We ran SevenNet-0 (machine-learned potential) on PtAuO2 (P2/m) (uniaxial strain ε = -1% along [001]) and found that its strain-induced change in total energy is 0.464 meV atom⁻¹ and its uniaxial normal stress (compression negative) is -0.868 GPa. We ran r2SCAN on Au3PdSn3 (R-3) and found that its volume per atom is 22.8 Å³/atom.